Calculated properties

[rev-vdW-DF2] HfSnSe₃Te [P3m1], Cl_{Se} (site 1 of 3), 8.33% Cl doping: DOS within ~0.4 eV of EF = 0.241 states/eV per atom
[r²SCAN] C14 Mg₂Y(101̄0) surface [P6₃/mmc], film thickness 15.6 Å: workfunction = 3.40 eV
[r²SCAN] AuBeSb [P6₃mc]: DOS within ~0.2 eV of EF = 0.108 states/eV per atom
[GGA-PBEsol] Y2ScInN4 [R3m], neutral Sc-on-Y antisite (site 2 of 2), 32-atom cell, from the pure elements: E_f = -0.16 eV
[GGA-PBE] W₂MoSi₆ [Immm], Ge_{Si} (next to 2 Mo, 5 Si and 3 W), 8.33% Ge doping: cell parameter a = 3.236 Å, b = 7.900 Å, c lattice constant = 9.713 Å, average distance from the dopant site to its 10 nearest neighbors = 2.663 Å, lattice volume change on a per-atom basis = 1.057 %
[GGA-PBE] TaTiRu₂(110) surface [P4/mmm], film thickness 4.4 Å: avg. NN distance rNN = 2.578 Å, slab thickness between the outermost nuclei = 2.175 Å, minimum nearest-neighbour distance = 2.575 Å
[PET-OMAD-S (machine-learned potential)] MgZn₃Si₄N₈ [P1]: average volume per atom = 10.4 Å³ per atom
[GGA-PBEsol] PdGa₂Al₂Ge(112̄0) surface [R3m], film thickness 4.3 Å: DOS within ~0.2 eV of EF = 0.379 states/eV per atom
[GGA-PBEsol] Zr₄TiC₅ [C2/m]: cell parameter a = 10.79 Å, b = 3.261 Å, c lattice constant = 7.971 Å
[rev-vdW-DF2] SnSSe [P3m1], atomically thin sheet, 1 monolayer (remark: doubtful): E_vac − E_VBM = 6.45 eV
[PBE+D3(BJ)] NbMo3S7Se [P3m1], Sb substituting for S (site 6 of 7), 1 in 21: substitution energy E_sub = 2.12 eV
[GGA-PBE] Zr₂As₃PS₁₂ [Pm]: longitudinal wave velocity of the polycrystalline aggregate = 3.084 km/s, polycrystalline transverse sound velocity = 1.712 km/s, θD from the mean sound velocity = 186.6 K
[revPBE] SnMoSe₄ [P2₁/m]: DOS within ~0.4 eV of EF = 0.348 states/eV per atom
[rev-vdW-DF2] TiMo₃S₈ [P6̄m2]: cell parameter a = 3.201 Å, c lattice constant = 24.42 Å
[GGA-PBE] GeSe2 [I-42d], (110) surface, 6.4 Å film: E_vac − E_VBM = 5.86 eV
[r²SCAN] YScAlN₃(112̄0) surface [P3m1], film thickness 4.8 Å: E_vac − E_VBM = 3.47 eV
[GGA-PBEsol] B1 PbTe, P_{Te}, substitution level 1/16: cell parameter a = 6.395 Å, average distance from the dopant site to its 6 nearest neighbors = 2.960 Å, lattice volume change on a per-atom basis = -2.295 %
[GGA-PBE] BiSb₃Te₄Se₂, atomically thin sheet (remark: doubtful): E_vac − E_VBM = 5.12 eV
[PET-MAD-S 1.6 (machine-learned potential)] Nb₃WC₄ [Pm3̄m]: ΔHf = -0.45 eV/atom
[PET-OMat-S (machine-learned potential)] LuF3 [P-3m1], (10-10) surface, 6.7 Å film: specific surface energy = 0.31 J/m2
[GGA-PBEsol] Ti₅Sn₃ [P6₃/mcm], neutral V_{Sn}, 32-atom simulation cell: DOS within ~0.4 eV of EF = 1.043 states/eV per atom
[GGA-PBEsol] InGa₄As₄P [I4̄]: reciprocal of the direction-averaged inverse hole effective mass = 0.078 m_e, E_mix (ref. InGa₄As₅ and InGa₄P₅, both I4̄) = 2.929 meV atom⁻¹
[PET-MAD-S 1.6 (machine-learned potential)] Al₈C₃SiGe₂ [Cm] (remark: doubtful: the cell and its end members may not have kept one structure): E_mix (ref. Al₈C₃Si₃ and Al₈C₃Ge₃, both Cm) = -5.003 meV atom⁻¹
[MACE-MPA-0 (machine-learned potential)] CoCu₂ [P3̄m1]: average volume per atom = 11.6 Å³ per atom